{"compound": "Cu3VO4", "space_group": "I-42m", "method": "PBE", "formation enthalpy [eV per atom]": -1.18}
{"compound": "Mn3GaH", "space_group": "P4mm", "method": "PBE", "mass per unit volume [g/cm3]": 7.45, "energy relative to competing phases [meV atom⁻¹]": -9, "cohesive energy (E_coh) [eV per atom]": 3.40, "DOS at the Fermi level [per eV per atom]": 0.44}
{"compound": "MnTcO3", "space_group": "R-3", "system": "double counting: following, kelvin: 600", "method": "PBEsol+DMFT at 600 K, paramagnetic", "DMFT band gap in the paramagnetic phase [eV]": 1.6, "maximum persistent local moment μ_loc (one Cartesian component, paramagnetic DMFT) [Bohr magnetons]": 4.8, "largest unscreened (instantaneous) local moment along one axis within DMFT [Bohr magnetons]": 4.82}
{"compound": "HgCaO₂", "space_group": "R-3m, #166", "method": "HSE06", "formation enthalpy [eV per atom]": -1.77}